DFT results

Pd(PO<sub>4</sub>)(OH) in P-1 | HSE06 | calculated smallest direct gap 2.43 eV | calculated fundamental gap including spin–orbit effects 2.43 eV
BiZnFeO<sub>5</sub> in P2<sub>1</sub>/c | r2SCAN+U | m*<sub>DOS</sub> (electrons) 0.38 m0 | N<sub>C</sub> (300 K) 5.9e+18 cm⁻³ | energy separation to the next conduction band of the same spin 1.09 eV | effective mass (holes) 4.8 m0 | effective hole mass for density of states calculations 7.8 m0 | N<sub>V</sub> (300 K) 5.5e+20 cm⁻³
TaNb<sub>2</sub>Ru in F-43m, Ru-99 Mossbauer data | r2SCAN | ruthenium isomer shift referenced to metallic ruthenium 0.06 mm/s | Ru quadrupole interaction eQV_zz 0.00 mm/s
TlPbBiCl<sub>6</sub> in P-31c | r2SCAN+rVV10 shifted to the HSE06 gap | long-wavelength refractive index 1.99 | ion-clamped dielectric constant 3.97 | refractive index at 589 nm 2.07 | optical birefringence (λ → ∞) 0.033 | birefringence (λ = 589 nm) 0.034 | reciprocal dispersive power 18
CaZn<sub>11</sub>Ga in C2/m | r2SCAN | imaginary dielectric function ε<sub>2</sub> (interband only) at 0.5 eV 100 | imaginary dielectric function ε<sub>2</sub> (interband only) at 0.75 eV 83 | imaginary dielectric function ε<sub>2</sub> (interband only) at 1 eV 72 | imaginary dielectric function ε<sub>2</sub> (interband only) at 1.25 eV 58 | imaginary dielectric function ε<sub>2</sub> (interband only) at 1.5 eV 49 | imaginary dielectric function ε<sub>2</sub> (interband only) at 2 eV 36
LaMgGeBr in R-3m | r2SCAN+rVV10 shifted to the HSE06 gap | n<sub>⊥c</sub> (λ = 589 nm) 4.20 | n (E ∥ c, λ = 589 nm) 4.28
K<sub>2</sub>Ag<sub>2</sub>SnS<sub>4</sub> in P2/c, Sn-119 Mossbauer data | r2SCAN+rVV10 | chemical isomer shift of tin relative to SnO<sub>2</sub> or CaSnO<sub>3</sub> 1.33 mm/s | quadrupole splitting ΔE<sub>Q</sub> of Sn 0.47 mm/s | EFG tensor eigenvalue V<sub>zz</sub> for Sn -5.22 ×10²¹ V/m² | Sn quadrupolar asymmetry parameter η<sub>Q</sub> 0.69
CaRh<sub>6</sub>Bi<sub>4</sub> in P-6m2 | r2SCAN | imaginary dielectric function ε<sub>2</sub> (interband only) at 0.5 eV 43 | imaginary dielectric function ε<sub>2</sub> (interband only) at 0.75 eV 29 | imaginary dielectric function ε<sub>2</sub> (interband only) at 1 eV 32 | imaginary dielectric function ε<sub>2</sub> (interband only) at 1.25 eV 29 | imaginary dielectric function ε<sub>2</sub> (interband only) at 1.5 eV 25 | imaginary dielectric function ε<sub>2</sub> (interband only) at 2 eV 22
C12H16Cl2N4Ni in P21/c | r2SCAN+rVV10 | electron effective mass m* 22.00 m0
Mg<sub>4</sub>SnBi in C2/m | r2SCAN | ΔH<sub>f</sub> -0.18 eV/atom
Ag<sub>2</sub>Au<sub>9</sub>Al<sub>4</sub> in P-3m1 | r2SCAN | average Bader volume per Ag atom 17.7 Å³ | average Bader volume per Au atom 22.3 Å³ | average Bader volume per Al atom 7.3 Å³
Pd8Al21 in I41/a | r2SCAN | compression modulus 126 GPa